Computed values

- TaB12 [Fm-3m]: PBEsol density of states within about 0.4 eV of the Fermi energy 0.124 states/eV per atom, G_VRH 176.8 GPa, E_VRH 429.5 GPa, elastic stiffness coefficient c11 393.9 GPa, elastic stiffness coefficient c12 179.2 GPa, elastic stiffness coefficient c44 247.0 GPa
- MnPt9Au2 [P4/mmm], -0.75% biaxial strain in the (100) plane: OFR2 density of states within about 0.4 eV of the Fermi energy 0.919 states/eV per atom, near-E_F spin polarization 6.39 %, maximum local spin moment 3.820 μ_B
- Zr2Pt2Se7Te [P3m1]: MS0 density of states within about 0.4 eV of the Fermi energy 0.223 states/eV per atom
- ZrCoGe [Pnma]: HSE06 density of states within about 0.4 eV of the Fermi energy 0.457 states/eV per atom
- RbLiAgF6 [P-31c]: WC (remark: doubtful: the average over energy may be far from the value at the Fermi level itself, and can even change the other way) density of states within about 0.4 eV of the Fermi energy 0.605 states/eV per atom
- Nb5TaC3N3 [P3m1]: PBEsol density of states within about 0.4 eV of the Fermi energy 0.500 states/eV per atom
- NbCo6Al5 [Cmmm]: r2SCAN density of states within about 0.4 eV of the Fermi energy 0.409 states/eV per atom, near-E_F spin polarization 44.52 %, maximum local spin moment 0.648 μ_B
- Ca4ZnCu5Al2 [Amm2]: MS-PBEl density of states within about 0.4 eV of the Fermi energy 0.460 states/eV per atom
- MnV5B8 [C2], biaxially strained by -1% in the (100) plane: HSE06 density of states within about 0.4 eV of the Fermi energy 0.237 states/eV per atom, near-E_F spin polarization -0.06 %
- NbMn2Ga [Fm-3m], opposite spins on successive (001) layers: MVS density of states within about 0.4 eV of the Fermi energy 0.859 states/eV per atom, maximum local spin moment 2.729 μ_B
- ZrTi4Se10 [P-3m1], on the lattice of ZrTi4S10: r2SCAN+D3(BJ) density of states within about 0.4 eV of the Fermi energy 0.286 states/eV per atom, G_VRH 43.48 GPa, E_VRH 109.2 GPa, elastic stiffness coefficient c11 156.6 GPa, elastic stiffness coefficient c12 43.25 GPa, elastic stiffness coefficient c13 39.85 GPa
- Ga2InNAs2 [P3m1]: PBEsol density of states within about 0.4 eV of the Fermi energy 0.157 states/eV per atom
- In2CuMnS4 [Pmm2]: r2SCAN density of states within about 0.4 eV of the Fermi energy 0.361 states/eV per atom, near-E_F spin polarization -56.18 %, maximum local spin moment 4.109 μ_B
- InGa6N4As3 [R3m], -0.5% biaxial strain in the (0001) plane: optPBE-vdW density of states within about 0.4 eV of the Fermi energy 0.110 states/eV per atom
- Ti5Co6Cu [Immm], under uniaxial strain of -3% in the [001] direction: PBEsol density of states within about 0.4 eV of the Fermi energy 0.853 states/eV per atom, strain energy 3.825 meV atom⁻¹, uniaxial stress (+ tensile, − compressive) -3.730 GPa
- Y3Li4Ge4 [Immm]: HISS density of states within about 0.4 eV of the Fermi energy 0.182 states/eV per atom